{"formula": "PtTeCl2", "sg": "P-1", "case": "free-standing 2D crystal, 2-layer-thick film", "xc": "r2SCAN+rVV10", "remark": "doubtful", "orientationally averaged effective hole mass (harmonic average) [m₀]": 2.129}
{"formula": "Mo2S2SeTe", "sg": "C2/m", "case": "sheet, 1 layer", "xc": "rVV10", "remark": "doubtful", "orientationally averaged effective hole mass (harmonic average) [m₀]": 0.713}
{"formula": "Mg3SnSe4", "sg": "I-42m", "xc": "r²SCAN", "orientationally averaged effective hole mass (harmonic average) [m₀]": 0.744}
{"formula": "MgCdCoAs2O8", "sg": "P1", "xc": "GGA-PBEsol", "remark": "doubtful", "orientationally averaged effective hole mass (harmonic average) [m₀]": 4.974}
{"formula": "Be4CdTe5", "sg": "I-4m2", "xc": "N12", "orientationally averaged effective hole mass (harmonic average) [m₀]": 0.320}
{"formula": "La2Hf2O5Se2", "sg": "I4/mmm", "xc": "GGA-PBEsol", "orientationally averaged effective hole mass (harmonic average) [m₀]": 0.531, "Voigt–Reuss–Hill shear modulus [GPa]": 53.83, "E_Hill [GPa]": 140.5, "elastic stiffness coefficient c11 [GPa]": 226.5, "elastic stiffness coefficient c12 [GPa]": 73.78}
{"formula": "HfS2", "sg": "R-3m", "xc": "MGGAC", "orientationally averaged effective hole mass (harmonic average) [m₀]": 0.894}
{"formula": "InGaAl8As8Sb2", "sg": "Pm", "xc": "r²SCAN", "orientationally averaged effective hole mass (harmonic average) [m₀]": 0.274, "mixing enthalpy with respect to R3m InAl4As4Sb and R3m GaAl4As4Sb [meV/atom]": -1.061}
{"formula": "ZrPt2Se5Te", "sg": "Cm", "case": "sheet, 3 layers", "xc": "optB88-vdW", "orientationally averaged effective hole mass (harmonic average) [m₀]": 0.811}
{"formula": "Ga4SiGeSe2", "sg": "I-4", "xc": "GGA-PBEsol", "orientationally averaged effective hole mass (harmonic average) [m₀]": 0.113, "Voigt–Reuss–Hill shear modulus [GPa]": 32.37, "E_Hill [GPa]": 82.54, "highest zone-center phonon frequency of the computed cell [cm⁻¹]": 390.2, "mixing enthalpy with respect to I-42d Ga2GeSe and I-42d Ga2SiSe [meV/atom]": 0.328, "ν_VRH": 0.275}
{"formula": "RbCdInBr6", "sg": "P312", "xc": "GGA-PBEsol", "remark": "doubtful", "orientationally averaged effective hole mass (harmonic average) [m₀]": 3.771}
{"formula": "ZnHg2In3P3S3", "sg": "Cm", "xc": "r²SCAN", "orientationally averaged effective hole mass (harmonic average) [m₀]": 0.207, "mixing enthalpy with respect to R3m HgInPS and R3m ZnInPS [meV/atom]": -5.347}
{"formula": "CaMgO4", "sg": "P21/c", "xc": "GGA-PBEsol", "remark": "doubtful", "orientationally averaged effective hole mass (harmonic average) [m₀]": 1.937}
{"formula": "BaSrAg2Au2Sn2Se8", "sg": "P2", "xc": "DFT-LDA", "orientationally averaged effective hole mass (harmonic average) [m₀]": 0.404}
{"formula": "SrS3", "sg": "P-421m", "xc": "GGA-PBEsol", "orientationally averaged effective hole mass (harmonic average) [m₀]": 1.032, "Voigt–Reuss–Hill shear modulus [GPa]": 30.28, "E_Hill [GPa]": 74.71, "elastic stiffness coefficient c11 [GPa]": 80.79, "elastic stiffness coefficient c12 [GPa]": 45.03}
{"formula": "Na2LaYTeS3", "sg": "Pm", "xc": "r²SCAN", "remark": "doubtful", "orientationally averaged effective hole mass (harmonic average) [m₀]": 0.706}